First-principles data

Task: estimate the rev-vdW-DF2 result for the (110) facet of scandium indium nitride (ScInN$_2$) in No. 123 (9.1 Å film).
Answer: conduction band minimum below the vacuum level 4.02 eV

Q: What does HSE06@PBE give for the (11$\bar{2}$0) facet of magnesium cadmium sulfide (MgCdS$_2$) in No. 166 (7.6 Å film)?
A: The conduction band minimum below the vacuum level is 4.02 eV.

Task: estimate the DFT (PBEsol) result for a free-standing 2D crystal of GeBi$_2$Te$_4$ (under +1% of biaxial strain in its plane).
Answer: conduction band minimum below the vacuum level 4.38 eV

Task: estimate the DFT (PBEsol) result for the (11$\bar{2}$0) facet of Mg$_2$PCl in No. 187 (4.5 Å film).
Answer: conduction band minimum below the vacuum level 3.36 eV

Task: estimate the vdW-DF-cx result for the (010) facet of hafnium titanate (HfTiO$_4$) in No. 18 (5.1 Å film).
Answer: conduction band minimum below the vacuum level 3.61 eV

Q: What does SCAN give for the (110) facet of half-Heusler ZrCoBi (6.6 Å film)?
A: The conduction band minimum below the vacuum level is 4.04 eV.

Q: What does PBE+D3(BJ) give for a free-standing 2D crystal of NbS$_2$Cl$_2$ in No. 12 (2 layers)?
A: The conduction band minimum below the vacuum level is 4.05 eV.

Task: estimate the HSE06 hybrid DFT result for the (100) surface of Al4BSb5 in Imm2 (8.4 Å film).
Answer: conduction band minimum below the vacuum level 4.21 eV

Task: estimate the HSE06@PBE result for the (001) surface of GeSnO4 in P21/c (5.1 Å film).
Answer: conduction band minimum below the vacuum level 6.12 eV

Q: What does DFT (PBE) give for the (001) facet of Li$_4$NF in No. 88 (9.8 Å film)?
A: The conduction band minimum below the vacuum level is 1.49 eV.

Q: What does LDA+U give for the (100) facet of sodium lithium cobalt oxide (Na$_2$LiCo$_3$O$_6$) in No. 12 (18.9 Å film)?
A: The conduction band minimum below the vacuum level is 2.61 eV.

Task: estimate the PW91 result for a free-standing 2D crystal of In$_2$TeSe in No. 160 (3 layers) (remark: doubtful).
Answer: conduction band minimum below the vacuum level 4.36 eV

Task: estimate the DFT (PBE) result for the (11$\bar{2}$0) facet of intermetallic Y$_2$CoAgBi$_2$ in No. 160 (4.6 Å film).
Answer: conduction band minimum below the vacuum level 3.41 eV

Q: What does r2SCAN meta-GGA give for a sheet of Hf3TiS8 in P-3m1 (3 layers)?
A: The conduction band minimum below the vacuum level is 5.61 eV.

Q: What does DFT (PBE) give for the (001) facet of silver(I) perrhenate scheelite (11.6 Å film)?
A: The conduction band minimum below the vacuum level is 5.00 eV.

Task: estimate the HSE06@PBE result for the (100) facet of HgTeWO$_6$ in No. 113 (8.0 Å film).
Answer: conduction band minimum below the vacuum level 4.85 eV